Within r²SCAN, In₅As₃S₂O (space group #25) (remark: doubtful: the cell and its end members may not have kept one structure) is found to have an energy of mixing from In5As3S3 and In5As3O3 in the Pmm2 structure of -8.284 meV/atom.